First-principles data

tetragonal B3P2As (I-4m2, tetragonal), -1% uniaxial strain along [100] by r2SCAN => lowest zone-center optical phonon frequency (negative if imaginary) 220.6 cm-1
cubic Co20In3B6 (Fm-3m, cubic) by PBE => a 10.66 angstrom